Computed values

Within r2SCAN+D3(BJ)-ATM, NbWPtCu (space group Pmm2) is found to have a density of states within about 0.2 eV of the Fermi level of 0.642 states/eV per atom and a mean Fermi velocity of 4.135 10⁵ m/s.
Within GGA-PBEsol, Y2Ni3AlGe4 (space group P-4m2) is found to have a lowest optical phonon at the zone centre (negative if imaginary) of 71.09 cm⁻¹.
Fe3Al2Ga (space group P-3m1, #164) was studied in GGA-PBEsol (remark: without LO-TO splitting), where its top optical phonon equals 374 cm-1.
Within GGA-PBEsol, Sc4Ru (space group R-3m, #166) is found to have an energy of formation of -0.22 eV/atom.